First-principles data

At the SevenNet-l3i5 (machine-learned potential) level, ordered Mg$_{0.8}$Zn$_{0.2}$O in I4/m, no. 87 shows a lowest optical phonon at the zone centre (negative if imaginary) of 182.9 cm⁻¹.
According to PET-MAD-S 1.6 (machine-learned potential), the (110) surface of Mo in Im-3m (13.4 Å film) has a surface energy of 3.02 J/m2. When Mo (bcc, Im-3m) is measured, the mean surface energy is 2.2 J/m².
At the PW91 level, Cd$_2$NF in R$\bar{3}$m, no. 166 shows a density of states within about 0.2 eV of the Fermi level of 0.144 states/eV per atom.
According to DFT-PBE, the (11$\bar{2}$0) face of ordered Ta$_{0.5}$Nb$_{0.5}$N in P$\bar{6}$m2, no. 187 (4.5 Å thick film) has a work function of 4.09 eV.